Calculated properties

With PBEsol + non-self-consistent spin-orbit coupling on rescaled r2SCAN geometries, we obtain for TaAs in I4$_{1}$md, #109 (remark: not checked against measurements) a bulk ballistic conductance per unit area along [1$\bar{1}$0] at 300 K of 0.0357 ×10¹⁵ S/m².

With DFT-PBEsol, we obtain for the band of the Hf-O stretch of OH bonded to Hf (mixed with the bend of OH bonded to Hf; the 2nd highest in wavenumber of 3 such; one mode per cell) at the reacting site before the step Hf-O-H* + HfCl4 → Hf-O-HfCl3* + HCl (earlier: HfCl4 binds at O-H and loses Cl as HCl, then H2O replaces the grafted group's Cl with OH, releasing HCl (three times)) on SiO$_{2}$(101) (α-cristobalite, 4.9 single silanols/nm²) (lateral cell size 1.6 nm²) (remark: not checked against measurements; less sure, as it couples to atoms that were held) an IR intensity per cell with the field normal to the surface of 1.4 km/mol.

Calculations on the bond-breaking step Si$_{2}$H$_{6}$* → SiH$_{3}$SiH$_{2}$* + H* on chlorine-precovered rhodium (111), 6.0 Cl nm⁻² (simulation cell of 1.01 nm² in the surface plane) with rev-vdW-DF2 (remark: this method missed its lab check on clean surfaces' barriers; a bond is so stretched that an adsorbate may be little more than its pieces; an adsorbed state may be short-lived; the saddle has no imaginary mode on a rigid slab; the saddle is mainly another motion than the bond's breaking) yield a reverse barrier height, E$_{b}$,rev, from products at infinite separation on the surface of 3.05 eV.

Calculations on a Sn atom (in C6H18N3Sn; bonded to 3 N, and to Ru of the surface) of reacted Sn(NMe2)4 (split into C6H18N3Sn (on Ru) and C2H7N (with H from the slab, with no bond to the surface)) on Ru(0001)-(1×1)-H with H in all fcc hollows (adsorbate coverage of 0.99 per nm²) with PBEsol ΔSCF on r2SCAN+rVV10 geometries (remark: not checked against measurements; other products may be lower) yield a core-level Sn 3d5/2 binding-energy shift (relative to Sn bonded to 4 N in gaseous Sn(NMe2)4, after adding the adsorbate-free surface's work function) of -1.14 eV.

Calculations on O adsorbed on Pd(100) (O at 1.6 at./nm², strongest binding site) with rev-vdW-DF2 (remark: this method missed its lab check on pure metals) yield an energy of adsorption per O atom from H$_{2}$O gas with release of H$_{2}$ gas (negative for an exothermic process) of 0.94 eV.

With LAK + Landauer transport, we obtain for substitutional B on the Si site at the (112)[1$\bar{1}$0] symmetric tilt grain boundary of C11b MoSi$_{2}$ (GB solute coverage = 1.22 atoms nm⁻²) (remark: the same calculation in r2SCAN missed its lab check on pure metals' clean boundaries; may not be converged; sensitive to the cell, as the crystal has few channels) a Δγ$_{GB}$ (specific resistance change from the clean GB) of 7.6 fΩ m², an areal resistance of 24.0 fΩ m², a 1 − T̄ (T̄ = mean electron transmission probability) of 73.6 % and a specific Landauer conductance (per unit area) of 0.03071 ×10¹⁵ S/m².

With ωB97M-V//ωB97X-D3(BJ), we obtain for the gas-phase dissociative ionization e⁻ + GaMe(OMe) → Ga(OMe)⁺ + CH3 + 2 e⁻ (remark: not checked against measurements) a thermodynamic energy threshold E$_{thr}$ at 0 K of 9.76 eV.

Calculations on a C-on-Al substitution ($\mathrm{C_{Al}}$) in α-Al$_{2}$O$_{3}$ in R$\bar{3}$c, #167 (charge +1, atom: O with 3 Al at 1.76 to 1.87 Å, 2.8 Å from the defect) with PBEsol ΔSCF on r2SCAN geometries (remark: such values missed their lab check) yield an E$_{B}$(O 1s) − E$_{B}$(O 1s, perfect crystal) of -0.70 eV.

Calculations on N on O's site in beta-Ga2O3 in C2/m (charge +2, spin 1/2, on the O site with 3 Ga at a mean 1.91 Å, about C1 symmetry, nucleus: O with 1 N at 1.35 Å and 1 Ga at 1.96 Å, 1.35 Å from the atom with the most spin) with r2SCAN on HSE06 geometries yield an oxygen-17 quadrupole coupling constant (QCC) of -11.2 MHz and a spin-up minus spin-down electron count in the atom's Voronoi cell of 0.238 electrons.

Calculations on the reaction Mo(cyclo[CCHCHCHCH])(Cp)* → Mo(Cp)* + cyclo[CCHCHCHCH]* on Si-terminated Mo3Si(110) with RPBE//rev-vdW-DF2 yield an activation energy from the adsorbed reactant of 0.82 eV.

With scalar-relativistic r2SCAN, we obtain for the neon–copper neutral-atom pair in isolation (lowest state identified, spin-unrestricted SCF) a N$_{α}$ − N$_{β}$ at R = 1.6 Å of 1, a N$_{α}$ − N$_{β}$ at R = 1.8 Å of 1, a N$_{α}$ − N$_{β}$ at R = 2 Å of 1, a N$_{α}$ − N$_{β}$ at R = 2.2 Å of 1, a N$_{α}$ − N$_{β}$ at R = 2.4 Å of 1 and a N$_{α}$ − N$_{β}$ at R = 2.6 Å of 1.

Calculations on a freestanding 0.45 nm thick membrane with (111) surface orientation, made of Pt in Fm$\bar{3}$m, #225 (2 monolayers) with r2SCAN on rescaled PBEsol geometries yield a density of states at the Fermi level of 1.96 states/(eV atom).